[HSE12] CdHgTl2Cl2 in P-4m2: enthalpy of mixing ΔH_mix from the P4/nmm end members HgTlCl and CdTlCl = -4.038 meV atom⁻¹